Calculated properties

With rev-vdW-DF2//r²SCAN+rVV10, we obtain for the etch step (*Si)2(*SiCl)SiCl + HCl(g) → (*Si)(*SiCl)SiCl2 + *SiH (HCl breaking the Si-Si back bond) on Si(100)-(2×1), with one Cl on each dimer atom (1.18 nm² cell) (remark: not checked against measurements) an adsorption energy before reaction (negative if bound) of -0.14 eV and a reaction energy (from the separated reactants to the product) of 0.17 eV.
With r²SCAN+rVV10, we obtain for the reaction Ge2H6(g) + H* → GeH3* + GeH4(g) (exchange with a surface group; the molecule's Ge atom gives one of its own H atoms to the leaving group, and takes the surface's) at a surface Si atom on Si<sub>0.5</sub>Ge<sub>0.5</sub>(001)-2×1 with H surface coverage, in-plane lattice constant fixed to that of Si (ε = −2.0%) (2.36 nm² slab cell) (remark: not checked against measurements; one random arrangement of the alloy) an adsorption energy before reaction (negative if bound) of -0.36 eV, a reaction energy (from the separated reactants to the separated products) of -0.15 eV, a reaction energy (from the separated reactants to the adsorbed products, before desorption) of -0.31 eV and a desorption energy of the gaseous product of 0.15 eV.
With rev-vdW-DF2//r²SCAN+rVV10, we obtain for the reaction O-Hf(C5H5)(OH)2* + H2O → O-Hf(OH)3* + CpH (co-reactant's ligand exchange; following O-H* + HfCp(NMe2)3 → O-Hf(C5H5)(NMe2)2* + HNMe2 and then O-Hf(C5H5)(NMe2)2* + H2O → O-Hf(C5H5)(NMe2)(OH)* + HNMe2 and then O-Hf(C5H5)(NMe2)(OH)* + H2O → O-Hf(C5H5)(OH)2* + HNMe2; the grafted Hf is bonded to one O of the surface) on low-cristobalite SiO<sub>2</sub>(101) with 4.9 single silanol groups per square nanometre (1.63 nm² slab cell) (remark: not checked against measurements) an adsorption energy before reaction (negative if bound) of -0.70 eV, a reaction energy (from the separated reactants to the separated products) of 0.27 eV, a reaction energy (from the separated reactants to the separated products, at the best site found) of 0.15 eV, a reaction energy (from the separated reactants to the adsorbed products, before desorption) of -0.06 eV and a desorption energy of the gaseous product of 0.33 eV.
Calculations on the reaction SiH2(g) + CH3* → CH2(SiH3)* (insertion in a surface bond) at a surface C atom on otherwise H-covered 4H-SiC(000-1) (a neighbouring C bears H, 0.98 nm² cell) with ωB97M-V//r²SCAN+rVV10 (remark: not checked against measurements; a structure isn't fully relaxed) yield an adsorption energy before reaction (negative if bound) of -0.38 eV and a reaction energy (from the separated reactants to the product) of -2.24 eV.
With RPBE//r²SCAN+rVV10, we obtain for the etch step CH3Cl(g) → CH3 (on 1 O) + Cl (on 1 Mg) (CH3Cl breaking its C-Cl bond) on bare MgO(100) (1.41 nm² cell) (remark: not checked against measurements) an adsorption energy before reaction (negative if bound) of 0.12 eV and a reaction energy (from the separated reactants to the product) of 0.32 eV.
With r²SCAN+rVV10, we obtain for the reaction H2O → OH* + H* (dissociative adsorption) on Mo(110), with half a layer of O in threefold hollows (2×1) (1.12 nm² cell) (remark: not checked against measurements) an adsorption energy before reaction (negative if bound) of -0.78 eV, a reaction energy (from the separated reactants to the product) of -1.02 eV and a reaction energy (from the separated reactants to the product, at the best site found) of -1.78 eV.
Calculations on the reaction Si3H8(g) + H* → SiH3* + Si2H6(g) (exchange with a surface group; the two bonds swap partners) at a surface Ge atom on H-passivated Ge(111) (1.25 nm² slab cell) with ωB97M-V//r²SCAN+rVV10 (remark: not checked against measurements) yield an adsorption energy before reaction (negative if bound) of -0.40 eV, a reaction energy (from the separated reactants to the separated products) of -0.40 eV, a reaction energy (from the separated reactants to the adsorbed products, before desorption) of -0.70 eV and a desorption energy of the gaseous product of 0.30 eV.
With rev-vdW-DF2//r²SCAN+rVV10, we obtain for the reaction O-H* + MoO2Cl2 → O-MoO2Cl* + HCl (first ligand exchange) on hydroxylated m-ZrO<sub>2</sub>(001) (7.5 bridging OH nm⁻²) (1.07 nm² slab cell) (remark: not checked against measurements) an adsorption energy before reaction (negative if bound) of -1.66 eV, a reaction energy (from the separated reactants to the separated products) of -1.13 eV, a reaction energy (from the separated reactants to the adsorbed products, before desorption) of -1.36 eV and a desorption energy of the gaseous product of 0.23 eV.
With r²SCAN+rVV10, we obtain for the reaction O-H* + WF6 → O-WF5* + HF (first ligand exchange) on hydroxylated monoclinic HfO2(001), with 7.6 bridging OH per nm² (1.06 nm² cell) (remark: not checked against measurements) an adsorption energy before reaction (negative if bound) of -1.65 eV and a reaction energy (from the separated reactants to the separated products, at the best site found) of -1.33 eV.
With r²SCAN+rVV10, we obtain for the etch step (*N)2(*NH)Si(NH2) + COF2(g) → (*N)2(*NH)SiF + NH2(COF)(g) (COF2 replacing NH2) on β-Si3N4(0001) with 6.0 NH2 and 6.0 NH per nm² (1.50 nm² cell) (remark: not checked against measurements) an adsorption energy before reaction (negative if bound) of -0.63 eV, a reaction energy (from the separated reactants to the separated products) of -1.66 eV, a reaction energy (from the separated reactants to the adsorbed products, before desorption) of -2.39 eV and a desorption energy of the gaseous product of 0.73 eV.
With r²SCAN+rVV10, we obtain for the reaction H2S(g) → SH* + H* (dissociative adsorption) at the two atoms of one dimer (bare As and bare As) on clean GaAs(001)-c(4×4)β (the dimer is the middle one of its block, 1.28 nm² cell) (remark: not checked against measurements) an adsorption energy before reaction (negative if bound) of -0.21 eV and a reaction energy (from the separated reactants to the product) of 0.85 eV.